Calculated properties

With transition-state theory on rev-vdW-DF2//r2SCAN+rVV10, we obtain for the reaction Ru(tmm)(CO)3 → Ru(tmm)(CO)2* + CO* (Ru(tmm)(CO)3 = tricarbonyl(trimethylenemethane)ruthenium) at a full inhibitor layer of benzotriazole (bound by benzotriazole → C6H5N3*; 1.9 per nm²) on clean (0001) surface of ruthenium (at a gas pressure of 10 Pa, in a 1.57 nm² simulation cell) (remark: not checked against measurements; from a constrained structure, not a true saddle; the inhibitors move aside, over an unknown barrier; with estimated vibrations) a log10(k_−1/s⁻¹) for the reverse step at 250 °C of 8.4 and a log10 of the reactive sticking coefficient at 250 °C of 0.0.
With ωB97X-D3(BJ), we obtain for gaseous RuO3F2 (name: difluorotrioxoruthenium) a net atomic charge of ruthenium in the Hirshfeld scheme of 1.04 e, a lowest Hirshfeld partial charge on any O atom of -0.16 e, a maximum Hirshfeld atomic charge q_max(O) of -0.15 e and a Hirshfeld atomic charge of each F of -0.28 e.
Calculations on tetragonal (P42/nmc) Hf0.5Zr0.5O2 with La on 6.25% of the cation sites and F on 3.12% of the anion sites (stress-free, one quasi-random Hf15Zr15La2O62F2 cell) with r2SCAN+rVV10 yield a mean qB(La) of 2.15 e, a mean qB(Hf) of 2.74 e, a mean qB(Zr) of 2.70 e, a mean qB(O) of -1.36 e and a mean qB(F) of -0.81 e.
Calculations on a pair of neutral Ni and Au atoms in vacuum (most stable electronic state found) with scalar-relativistic r2SCAN yield an energy gap between the two lowest electronic configurations found at 1.4 Å of 0.21 eV, an energy gap between the two lowest electronic configurations found at 1.5 Å of 0.06 eV, an energy gap between the two lowest electronic configurations found at 1.6 Å of 0.01 eV, an energy gap between the two lowest electronic configurations found at 1.8 Å of 0.05 eV, an energy gap between the two lowest electronic configurations found at 2 Å of 0.02 eV and an energy gap between the two lowest electronic configurations found at 2.2 Å of 0.06 eV.
With ωB97X-D3(BJ), we obtain for gaseous AsH2I⁻ (doublet, anion of: iodoarsine) a harmonic normal-mode frequency no. 1 of 6 counted from the lowest of 97 cm⁻¹, a harmonic normal-mode frequency no. 2 of 6 counted from the lowest of 300 cm⁻¹, a harmonic normal-mode frequency no. 3 of 6 counted from the lowest of 345 cm⁻¹, a harmonic normal-mode frequency no. 4 of 6 counted from the lowest of 1011 cm⁻¹, a harmonic normal-mode frequency no. 5 of 6 counted from the lowest of 2224 cm⁻¹ and a harmonic normal-mode frequency no. 6 of 6 counted from the lowest of 2232 cm⁻¹.
With optB88-vdW//r2SCAN+rVV10, we obtain for the reaction [I]* + HfCp(NMe2)3 → NMe2* + [I]Hf(C5H5)(NMe2)2 (HfCp(NMe2)3 = (cyclopentadienyl)tris(dimethylamido)hafnium) at a full inhibitor layer of iodoethane (bound by EtI → C2H5* + I*; 1.7 per nm²), less one molecule per cell, on OH-terminated amorphous HfO2 (6.7 OH nm⁻²) (surface cell area 1.19 nm²) (remark: not checked against measurements; one patch of a glass that a learned potential made; other bonds change too) a reaction energy from the separated reactants to the separated products of -0.67 eV.
With RPBE, we obtain for a single Ru adatom at a type-A step edge (square microfacet) of Ni(111) (remark: the same calculation in r2SCAN+rVV10 missed its lab check on barriers) an energy barrier for adatom hops across the upper terrace of 0.066 eV, a ledge diffusion barrier, hopping at the foot of the step of 0.451 eV, a step-descent barrier by hopping, from the upper step edge of 0.688 eV, an Ehrlich–Schwoebel barrier for hopping (step-descent saddle energy minus terrace saddle energy) of 0.654 eV, an Ea for step descent by exchange (initial state at the upper step edge) of 0.117 eV and a ΔEES for the exchange mechanism, ETS(descent) − ETS(terrace) of 0.083 eV.
Calculations on an O atom (bonded to 2 In and 1 Zn; 3.60 Å from the defect) at an O vacancy (charge 0; the missing O was bonded to 3 In; nearest metals In at 1.8 Å, In at 1.9 Å, In at 2.7 Å, Zn at 3.0 Å and Zn at 3.3 Å) in amorphous In-Zn oxide (In:Zn = 1:1) with HSE06 on r2SCAN geometries (remark: such values missed their lab check; a learned potential made the glass) yield a nuclear quadrupole coupling constant C_Q of ¹⁷O of 4.60 MHz.
With ωB97M-V//ωB97X-D3(BJ), we obtain for the gas-phase dissociative ionization e⁻ + Si(iBu)Cl3 → Si(iBu)Cl2⁺ + Cl + 2 e⁻ (remark: not checked against measurements) a thermochemical threshold at 0 K of 11.65 eV.
Calculations on ethylenediamine-assisted hydrolysis of the Si–N bond in the silicon nitride cluster model Si(OH)3-NHSiH3 in aqueous solution (3 extra explicit H2O, [etchant] = 1 M, associative pathway) with ωB97M-V/SMD//B3LYP-D4 (remark: this method missed its lab check) yield a Gibbs free energy of the reactant complex relative to the separated reactants at 25 °C of 4.5 kJ/mol, a G(TS1) − G(separated reactants) for Si–O bond formation with H transfer at 25 °C of 52.6 kJ/mol, a Gibbs free energy of the first intermediate (adduct) relative to the separated reactants at 25 °C of 35.5 kJ/mol, a ΔG(separated reactants → TS2) at 25 °C (H transfer) of 68.1 kJ/mol, a ΔG(IM2) relative to isolated reactants (adduct, T = 25 °C) of 22.5 kJ/mol and a ΔG‡ for Si-N bond cleavage via TS3 measured from the separated reactants at 25 °C of 24.9 kJ/mol.
Calculations on a Sn substitutional complexed with a lattice vacancy in diamond cubic Si [Fd-3m] (charge -1, spin 1/2, about C2h symmetry, nucleus: Si with 4 Si at 2.36 to 2.38 Å, 6.69 Å from the atom with the most spin, mean of 2 alike) with PBEsol on HSE06 geometries (remark: sensitive to the k-mesh) yield a Voronoi spin population of the atom of -0.002 electrons.
Calculations on the [001]-oriented step edge on the (110) face of cubic W [Im-3m] (obtained from the unreconstructed stepped (320) surface with single-layer steps and 11.2 Å terraces) with r2SCAN+rVV10 on rescaled PBEsol geometries (remark: this method missed its lab check) yield a step energy per repeat unit along the edge of 1018 meV and a step line energy of 321.2 meV/Å.
With LDA + Kubo-Greenwood on PBEsol geometries, we obtain for a random distribution of calcium vacancies in rhombohedral CaSi2 [R-3m] (mean over directions with stationary atoms, defect-to-lattice-site ratio 6.1:100, or 18% of the calcium positions) (remark: not checked against measurements; over 15% unsure, as the sampled cells differ) a residual resistivity ρ0 of 259 μΩ cm and a ratio of residual resistivity ρ0 to defect content of 43 μΩ cm per % of sites.
Calculations on the reaction CCN* → CN* + C* on Si-terminated tetragonal MoSi2(112) with RPBE//rev-vdW-DF2 yield an ETS − EIS, with the adsorbed reactant as initial state of 1.82 eV.
With r2SCAN+rVV10//rev-vdW-DF2, we obtain for the surface reaction CHCHCHCH_ads → CHCHCHC_ads + H_ads on single-crystal Mo(110) (remark: not checked against measurements) a reaction energy E_rxn, non-interacting separate adsorbates of -0.42 eV.
Calculations on the gas-phase dissociation Ta(NMe2)⁻ → Ta + NMe2⁻ with ωB97M-V//ωB97X-D3(BJ) (remark: not checked against measurements; an atom's spin-orbit lowering may be too small) yield an energy change on dissociation at 0 K of 3.10 eV.